LDA (Quantum ESPRESSO, on a learned potential's structure) run on (11-22) grain boundary in ruthenium doped interstitially with carbon at position 1 finished: average segregation energy per defect = -1.06 eV
CCSD(T) (PySCF, jul-cc-pV(D+d)Z) run on Al(OH) insertion into H₃Si-SiH₃ finished: energy barrier of the insertion reaction = 161.58 kJ/mol, E(products) − E(reactants) = -52.60 kJ/mol, ET − ES of the attacking species = 287.70 kJ/mol
kinetic Monte Carlo on PET-MAD (a learned potential) run on O adlayer formed by exposing a monolayer of Pt on Ir(111) to 1 langmuir of O₂ at 400 K finished: θO = 0.28 ML
PET-MAD (a learned potential, unrelaxed) run on B_Si defect at film site 8 of Si/a-Ti₀.₅₀Si₀.₅₀ interface sample 7 (coordination environment: 8 Ti, 1 Si) finished: energy change on segregation from the bulk = -0.392 eV
OrbMol (a learned potential, on PBE0 structures) run on (HO)3Si-OSiH3 finished: bond energy E(Si–O) = 6.116 eV, ΔE for the reaction with one F atom = -0.756 eV
PET-MAD (a learned potential) run on Ge atom migrating along Si(0)–Si(II)–O in Si(001)–SiO₂ interface model A (entry 40, 2.36 Å Si–Si bond, 144° Si–O–Si angle) strained by +0.6% finished: total-energy change for the migration step = -0.491 eV, Em = 0.935 eV
PET-MAD (a learned potential) run on Si diffusion at the SiO₂/Si(001) interface via the O–Si⁴⁺–O path (model A, hop around site 21, ∠Si–O–Si = 144° and 139°) finished: ΔEf referenced to the same atom in the Si crystal = 4.18 eV, total-energy change for the migration step = 0.504 eV
DFT-r2SCAN run on Σ11(332) CSL boundary in W decorated with P in interstice 2 and O in interstice 3 finished: average segregation energy per defect = -2.53 eV, specific grain-boundary energy = -0.887 J m⁻², excess volume = 0.928 angstrom, specific grain boundary resistance = 1.841 fΩ m²
DFT-r2SCAN run on Σ5(210) grain boundary in Cu with substitutional S at the loose site finished: average segregation energy per defect = -1.26 eV, specific grain-boundary energy = -0.406 J m⁻², excess volume = 1.35 angstrom, specific grain boundary resistance = 0.849 fΩ m²
DFT-HSE06 run on C hopping along O-Si⁴⁺-O in amorphous SiO2 with an oxygen vacancy (around 126: Si-O-Si 162° and 131°) at +1.0% strain finished: ΔEf referenced to the same atom in the Si crystal = 3.57 eV, total-energy change for the migration step = -0.937 eV
a tunnelling model on r²SCAN (VASP, relaxed) run on P for Si in plane 3 (site 1, with 2 Ge and 2 Si as neighbours) at a contact of amorphous Ti0.50(Si,Ge)0.50 on Si0.5Ge0.5, sample 9 finished: log₁₀ of contact resistivity ρc in Ω-cm² = -9.43
r²SCAN (VASP) run on atomic oxygen on the Sc(0001) surface finished: adsorption energy of oxygen at a coverage of 1/4 ML = -6.76 eV, ΔE_ads(O, 1/4 → 1/2 ML) = -6.72 eV, differential O adsorption energy from 1/2 to 1 ML = -6.70 eV
OrbMol (a learned potential, on PBE0 structures) run on expulsion of HCOF from F₃Si–OCHF₂ finished: reaction barrier height ΔE‡ = 1.256 eV, energy change of the reaction = -0.245 eV
r²SCAN (our DFT code, relaxing) run on Σ11(113) GB in Co with interstitial N (site 1) and substitutional Si (compressed site) in a 2× supercell finished: average segregation energy per defect = -0.259 eV, specific grain-boundary energy = 0.147 J m⁻², excess volume = 0.798 angstrom
a tunnelling model on HSE06 + spin-orbit coupling run on Sn substituting for Ge in an amorphous Ni₀.₅₀(Si,Ge)0.50 contact film on Si₀.₅Ge₀.₅ (sample 2, site 1, 4 Ni and 2 Si neighbors) finished: log₁₀ of contact resistivity ρc in Ω-cm² = -8.61
a tunnelling model on HSE06 + spin-orbit coupling run on amorphous Ti₀.₅₀(Si,Ge)0.50 contact to Si₀.₅Ge₀.₅ with Si replaced by S at film site 7 (neighbouring atoms 7 Ti, 2 Ge and 1 Si, wide sample 3) finished: log₁₀ of contact resistivity ρc in Ω-cm² = -8.79
LDA (CP2K, unrelaxed, minimal basis) run on Σ11(113) copper grain boundary containing interstitial oxygen at position 1 in a 2-fold supercell finished: specific grain boundary resistance = 0.5842 fΩ m²
HSE06 (VASP, on a learned potential's structure) run on B jump across Si(II)-O-Si(IV) bridge no. 21 (bond angle 150°) in model B of the SiO₂/Si(001) interface finished: total-energy change for the migration step = 0.355 eV, Em = 0.575 eV
PET-OMATPES (a learned potential) run on Σ5(310) grain boundary in cobalt with carbon segregated to interstitial site 1 finished: average segregation energy per defect = -0.793 eV, specific grain-boundary energy = 0.796 J m⁻², excess volume = 0.276 angstrom
PET-MAD (a learned potential) run on (11-22) grain boundary in ruthenium doped interstitially with oxygen at position 2 finished: average segregation energy per defect = -0.202 eV, specific grain-boundary energy = 0.399 J m⁻², excess volume = 0.434 angstrom
a tunnelling model on HSE06 + spin-orbit coupling run on Si₀.₅Ge₀.₅/amorphous Ti₀.₅₀(Si,Ge)0.50 interface (sample 4) with Ga in place of Si at site 1 of layer 2 (neighboring atoms: 3 Ge and 1 Si) finished: log₁₀ of contact resistivity ρc in Ω-cm² = -9.03
HSE06 + spin-orbit coupling run on P in a void on the film side of the a-Ti₀.₅₀Si₀.₅₀/Si interface (sample 23, site 1, coordinated by 3 Ti and 3 Si) finished: energy change on segregation from the bulk = -1.46 eV, change in n-type Schottky barrier height = 0.0129 eV
MP2 (PySCF) run on reaction between F(HO)₂Si-OSiH₃ and two molecules of HF finished: reaction barrier height ΔE‡ = 0.060 eV, energy change of the reaction = -0.078 eV
the mean of r²SCAN and BEEF-vdW run on O on Al(111) under -4.8% strain finished: adsorption energy of oxygen at a coverage of 1/4 ML = -4.36 eV, ΔE_ads(O, 1/4 → 1/2 ML) = -4.33 eV, differential O adsorption energy from 1/2 to 1 ML = -4.58 eV, change in work function at a coverage of 1/4 monolayer = 0.07 eV, perpendicular O–substrate stretch at θ = 1/4 ML = 428 1/cm, energy of interchanging the first and second layers of the O-covered surface = 0.00 eV atom⁻¹